| formula | space group | case | theory | remark | EA [eV] |
|---|---|---|---|---|---|
| PbSnSSe | R-3m | (10-10)-oriented surface, 4.8 Å film | HSE06 | doubtful: a label or description may not fit the structure that was computed | 4.0 |
| K2MnHgCl6 | P-1 | (110)-oriented surface, 3.6 Å film | r2SCAN | not the ground state | 3.5 |
| Zr3Se4Te2 | - | S dopant on a Te site in a sheet, 10% S | r2SCAN | - | 5.0 |
| MgCd3Te4 | Cm | (010)-oriented surface, 6.9 Å film | r2SCAN | - | 3.3 |
| Sn2STe | Pmc2_1 | (010)-oriented surface, 4.6 Å film | PBEsol | - | 4.0 |
| Ge2SSe | Pmc2_1 | sheet, 1 layer | LDA | - | 3.5 |
| AgCd2AlSe4 | I-42m | (100)-oriented surface, 9.0 Å film | r2SCAN+D3(BJ)-ATM | - | 4.7 |
| BaIrGe | P2_13 | (001)-oriented surface, 6.7 Å film | HSE06 | doubtful | 2.6 |
| SbAsTe3 | Pnma | sheet, 3 layers | r2SCAN+D3(BJ) | - | 4.2 |
| KNa2P | Pmmn | (100)-oriented surface, 9.8 Å film | r2SCAN+rVV10 | - | 2.7 |
| ZnPSeS2 | C2/m | sheet, 1 layer | r2SCAN+D3(BJ) | - | 3.7 |
| MgZn5O6 | C2/m | (100)-oriented surface, 6.4 Å film | EV93 | - | 3.3 |
| LuScS2Br2 | - | Te substituting for Br (next to 2 Lu) in a sheet, 1 in 12 | r2SCAN | doubtful | 5.7 |
| InGa4P5 | R3m | (11-20) surface, 7.8 Å film | HSE06 | - | 3.8 |
| beta-PbO2 | P42/mnm | (110) surface, 7.1 Å film | PBEsol | - | 7.2 |
| Mg2CdZnS4 | Cm | (010)-oriented surface, 6.0 Å film | PBEsol | - | 3.5 |
| HgNO3I | Pnma | sheet, 1 layer | r2SCAN+D3(BJ) | - | 4.0 |
| TiCl2 | Fmm2 | sheet, 3 layers | MS1 | - | 3.2 |
| InClBr2 | C2 | sheet, 3 layers | HSE06+D3 | - | 4.1 |
| Li2PtBr6 | P-31m | sheet, 1 layer | mBEEF | - | 5.2 |
| W2MoS4Te2 | - | neutral Mo-on-Te antisite defect (next to 1 Mo and 2 W) in a sheet, 27-atom cell | HSEsol | doubtful | 3.3 |
| Cs2ThI6 | P-3m1 | (10-10)-oriented surface, 21.7 Å film | PBEsol | - | 2.5 |
| GeGaSbSe | P3m1 | sheet, 1 layer | r2SCAN+D3(BJ) | doubtful | 4.0 |
| YAgS2 | P2/m | (100) surface, 19.4 Å film | r2SCAN | - | 2.8 |
| YS2 | P21/c | (001) surface, 7.7 Å film | PBEsol | - | 4.3 |
| Cs2RuO2Cl4 | I4/mmm | (101)-oriented surface, 11.6 Å film | HISS+SOC | - | 4.0 |
| CsRb4Br5 | I4/mmm | (110)-oriented surface, 10.4 Å film | HSE06 | - | 1.2 |
| CaZnGe | P6_3/mmc | (11-20)-oriented surface, 8.5 Å film | r2SCAN+rVV10 | - | 3.4 |
| Pb2CdSTe2 | P-3m1 | (11-20) surface, 13.0 Å film | optB86b-vdW | doubtful: the cells may differ in a second way, such as a distortion that only some of them made, so their differences needn't come from the stated change | 4.1 |
| RbKNaSb | F-43m | (110)-oriented surface, 8.6 Å film | HISS | - | 1.6 |
| SrPo | Fm-3m | (110) surface, 11.9 Å film | revTPSS | - | 2.7 |
| CsBH4 | F-43m | (001) surface, 14.4 Å film | r2SCAN | - | 0.7 |